DFT results

When an O atom (bonded to 2 In and 1 Ga; 3.72 Å from the defect) at interstitial H (charge +1; as a hydroxyl; nearest metals Ga at 2.5 Å, In at 2.5 Å, In at 2.6 Å, In at 2.6 Å and In at 3.1 Å) in amorphous oxide of In and Ga in the atomic ratio 3:1 is calculated with HSE06 on r²SCAN geometries (remark: such values missed their lab check; a learned potential made the glass), the NQCC C_Q for ¹⁷O is 4.54 MHz.
When TiO₂ in the rutile structure with Ti partially replaced by Zn and Ta (4 and 8, respectively, in 12 formula units) (most stable configuration found, fully relaxed, P42/mnm symmetry, ideal rutile axes, a ≤ b) is calculated with DFT-PBEsol (remark: not checked against measurements), the lattice constant a is 4.744 Å, the cell parameter along the b axis is 4.744 Å, the lattice parameter c is 3.052 Å and the V/Z is 34.34 Å³.
We ran DFT (r2SCAN) on a Ga atom (bonded to 4 O; 3.45 Å from the defect) at interstitial H (charge -1; as a hydroxyl; nearest metals Ga at 2.4 Å, Ga at 2.4 Å, Ga at 2.6 Å, Ga at 2.6 Å and Ga at 2.6 Å) in amorphous form of Ga₂O₃ (remark: such values missed their lab check; a learned potential made the glass; metals trap two of the electrons; includes a lasting rearrangement of the glass) and found that its ⁷¹Ga C_Q is 8.6 MHz and its EFG tensor asymmetry is 0.73.
When the reaction Sc(N(CH3)2)3* → Sc(CH3NCH2)(N(CH3)2)2* + H* on Al/Sc-terminated Al3Sc(111) precovered with 3.4 CH3CH(CH2)CH3 per nm² (periodic surface cell of 2.03 square nanometres) is calculated with optB88-vdW//rev-vdW-DF2 (remark: the same calculation in rev-vdW-DF2 missed its lab check on clean surfaces' barriers), the energy barrier for the surface reaction from the adsorbed initial state is 1.53 eV and the saddle-point energy with respect to the gaseous reactant is 0.45 eV.
We ran r²SCAN+rVV10 on the nonpolar orthorhombic Pbcn polymorph of HfO₂ in which Y occupies 12.5% and Ti occupies 6.25% of the metal sites while vacancies on 3.12% of the O sites maintain electroneutrality (0 GPa, Hf₂₆Y₄Ti₂O₆₂ quasirandom supercell, single configuration) and found that its V per cation is 36.83 Å³.
When Zr substituting for Ni at the Σ5 (210)[001] symmetric tilt grain boundary in CsCl-type NiAl (GB area per Zr atom 0.37 nm², pulled perpendicular to the GB at 0 K with Poisson contraction suppressed, GBs spaced 14 Å apart in a 88-site bicrystal of minimum transverse size 5.7 Å) is calculated with DFT-PBEsol (remark: not checked against measurements), the last normal stress before it first gives way is 9.5 GPa.
We ran LAK on r²SCAN geometries on an O atom (bonded to 2 Ga and 1 Zn; 3.31 Å from the defect) at an O vacancy (charge +2; the missing O was bonded to 1 Ga and 2 Zn; nearest metals Zn at 2.0 Å, Ga at 2.0 Å, Zn at 2.2 Å, Ga at 3.2 Å and Zn at 3.2 Å) in amorphous Ga-Zn oxide (Ga:Zn = 1:2) (remark: such values missed their lab check; a learned potential made the glass; includes a lasting rearrangement of the glass) and found that its NQCC C_Q for ¹⁷O is 4.75 MHz.
We ran DFT (r2SCAN) on an O atom (bonded to 1 In, 2 Ga and 1 Zn; to 1 In, 1 Ga and 1 Zn without the defect; 2.65 Å from the defect) at interstitial H (charge -1; as H on metal; nearest metals Zn at 1.7 Å, Zn at 1.7 Å, Ga at 2.6 Å, Ga at 3.0 Å and Zn at 3.6 Å) in amorphous In-Ga-Zn oxide (In:Ga:Zn = 1:3:2) (remark: not checked against measurements; a learned potential made the glass; usually not the lowest form at this charge; without the cell's charged background, about 0.2 eV higher per unit of positive charge; with the core hole its sign may differ) and found that its O 1s binding energy shift without final-state effects, relative to the O average in the defect-free film is 0.10 eV and its O 1s binding energy shift in the initial-state approximation, relative to the same atom without the defect is 0.00 eV.
When a Zn atom (bonded to 4 O at 1.95 to 2.03 Å) (the higher in coupling of 2 such) in amorphous oxide of In and Zn in the atomic ratio 1:2 (quenched, defect-free, sample ID 3) is calculated with r²SCAN with semicore states (remark: such values missed their lab check; a learned potential made the glass), the QCC C_Q for Zn-67 is 18.0 MHz.
When the band of the C-C stretch of CH3 bonded to C (the lower in wavenumber of 2 such; 2 modes per cell) at the reacting site after the step O-SiMe3* + [AlMe2(OiPr)]2 → O-Al2Me3(OiPr)2* + SiMe4 (earlier: SiMe3(NMe2) binds at O-H and loses NMe2 as HNMe2) on (101)-oriented alpha-cristobalite SiO₂ with 4.9 Q3 Si-OH surface sites per nm² (slab model with a cell area of 1.6 nm²) is calculated with r²SCAN+rVV10 (remark: such values missed their lab check in r2SCAN+rVV10; the product may have lower forms), the lower end of the band's harmonic frequency range is 852 cm^-1 and the highest harmonic frequency in the band is 870 cm^-1.
When an O atom (of a hydroxyl; neighbours Ga at 1.93 Å (which has 4 O), In at 2.15 Å (5 O), In at 2.52 Å (6 O); H at 0.996 Å; 1.0 Å from the defect) at an O vacancy holding two H (charge +2; as one H on metal and a hydroxyl; the missing O was bonded to 3 In and 1 Ga; nearest metals In at 2.1 Å, In at 2.2 Å, Ga at 2.4 Å, In at 2.4 Å and Ga at 3.7 Å) in amorphous In-Ga-Zn oxide (In:Ga:Zn = 3:2:1) is calculated with LAK ΔSCF on r²SCAN geometries (remark: a learned potential made the glass; without the cell's charged background, about 0.2 eV higher per unit of positive charge), the O 1s core-level shift (CLS) from the mean O binding energy in the pristine film is 1.62 eV.
When interstitial vanadium (V, which isn't a vacancy) in diamond-cubic Ge (Fd-3m) (at the measured lattice, charge +2, spin 3/2, about Td symmetry, nucleus: V with 10 Ge at 2.58 to 2.86 Å, part of the defect and with the most spin) is calculated with DD-PBE0 on HSE06 geometries, the Voronoi atomic spin population ρ is 2.449 electrons.
When an O atom (bonded to 1 In, 1 Ga and 1 Zn at 1.83 to 2.13 Å) in amorphous oxide with a metal composition of In:Ga:Zn = 1:2:1 (quenched, defect-free, sample ID 6) is calculated with LAK on r²SCAN geometries (remark: such values missed their lab check; a learned potential made the glass), the NQCC C_Q for ¹⁷O is 4.40 MHz.
When the wet chemical oxidation of the Al-Sb bond in AlSb (cluster model Al(OH)₂(H₂O)-SbH₂) by aqueous H₂O₂ (microsolvated by 3 additional H2O, c(etchant) = 1 mol/L, oxidation in multiple steps) is calculated with LC-ωPBE-D3(BJ)/SMD//B3LYP-D4 (remark: this method missed its lab check; the change with temperature is unreliable; the metal has fewer neighbors than in many solids, so may react far more easily than its film; the metal may hold too few waters; ωB97M-V's barriers on metals are below measured ones), the log10 of the per-bond transition state theory rate in s⁻¹ at 80 °C in 1 M etchant is 3.1.
When the reaction Rh(C2H4)2(Cp)* → Rh(cyclo[CCHCHCHCH])(C2H4)2* + H* on Rh(100) is calculated with optB88-vdW//rev-vdW-DF2 (remark: this method puts whole depositions too far uphill; an adsorbate's ring lies on the surface, and has nearly left its metal), the ΔE_rxn (species adsorbed separately) is -0.64 eV.
When F-precovered Mo(110) (10.7 F per nm²) with adsorbed MoOF₄ (periodic surface cell of 1.12 square nanometres) is calculated with rev-vdW-DF2 (remark: this method missed its lab check on clean surfaces; the layer rearranges into a higher form than its reference, and a lower one may exist; an adsorbed state may be short-lived; it may split as it lands; the layer has a lower arrangement that the search missed), the change in adsorbate binding energy from the clean surface (positive = weakened, negative = strengthened) is 1.23 eV.